According to r²SCAN+rVV10, one molecule of H2S on freestanding holey graphene with one carbon hexagon removed and the 6 C atoms bordering the hole exchanged for O (in its physisorption well) has a centre-of-mass distance to the sheet's mid-plane of 2.39 Å, a lateral COM distance from the defect centre of 0.01 Å, an angle between the line from the molecule's S to the mean of its H and the normal that points away from the sheet of 180 degrees, a molecular Bader charge of 0.01 e, a smallest separation between hydrogen in the molecule and oxygen in the sheet of 2.40 Å and a longest S-H bond length in the molecule of 1.341 Å.
According to r²SCAN+rVV10, one CO2 molecule on free-standing monolayer h-BN with a six-atom hole (one ring) whose 6 rim atoms each carry one H (in its physisorption well) (remark: the molecule can also react with the sheet) has a centre-of-mass distance to the sheet's mid-plane of 2.59 Å, a lateral COM distance from the defect centre of 1.22 Å, an acute angle between the molecule's axis and the sheet's normal of 72 degrees, a molecular Bader charge of -0.02 e, a smallest separation between oxygen in the molecule and boron in the sheet of 3.22 Å and a smallest separation between carbon in the molecule and hydrogen in the sheet of 2.83 Å.
At the r²SCAN+rVV10 level, one H2O molecule on free-standing pristine monolayer InSe (in its well within the opening) (remark: an electronic state is unsure) shows a centre-of-mass distance to the sheet's mid-plane of 0.01 Å, an acute angle between the line from the molecule's O to the mean of its H and the sheet's normal of 88 degrees, a molecular Bader charge of -0.18 e, a smallest separation between hydrogen in the molecule and selenium in the sheet of 2.29 Å, a smallest separation between oxygen in the molecule and indium in the sheet of 2.77 Å and a smallest separation between hydrogen in the molecule and indium in the sheet of 2.44 Å.
According to r²SCAN+rVV10, one H2O molecule on a suspended pristine bilayer of hexagonal SiO2 (at the transition state for passing through) has a centre-of-mass distance to the sheet's mid-plane of 2.19 Å, an angle between the line from the molecule's O to the mean of its H and the normal that points away from the sheet of 0 degrees, a molecular Bader charge of -0.01 e, a smallest separation between hydrogen in the molecule and oxygen in the sheet of 1.95 Å, a smallest separation between hydrogen in the molecule and silicon in the sheet of 2.65 Å and a longest O-H bond length in the molecule of 0.965 Å.